Calculated properties

Calculations on adsorbed H₂O on Ru(0001) with preadsorbed Cl at 5.9 atoms/nm² (simulation cell of 1.02 nm² in the surface plane) with RPBE//rev-vdW-DF2 (remark: the same calculation in rev-vdW-DF2 missed its lab check on clean surfaces) yield an adsorption energy, with more negative values meaning stronger binding of -0.33 eV and an adsorption energy difference from the bare surface (positive if weaker) of -0.15 eV.

Calculations on H₂ on amorphous HfO₂ bearing 6.7 nm⁻² F (molecularly adsorbed at 0.84 per nm²) with RPBE-D3//r2SCAN+rVV10 (remark: not checked against measurements; one small patch, and a learned potential made the glass; the surface is metastable, as it has a lower form) yield an Ead (negative values indicate attraction to the surface) of -0.12 eV.

With optB88-vdW//rev-vdW-DF2, we obtain for N2 adsorbed on Ir(111) precovered with 1.9 (MeCp) per nm² (1.61 nm² cell) (remark: the same calculation in rev-vdW-DF2 missed its lab check on clean surfaces) an adsorption energy, with more negative values meaning stronger binding of -0.57 eV.

Calculations on Ru(tmm)(CO)3 adsorbed on Al-terminated RuAl(100) precovered with 3.1 CH3CH(CH2)CH3 per nm² (1.61 nm² cell, tmm: trimethylenemethane) with rev-vdW-DF2 (remark: this method missed its lab check on clean surfaces) yield an adsorption energy, with more negative values meaning stronger binding of -0.99 eV and an adsorption energy difference from the bare surface (positive if weaker) of 0.54 eV.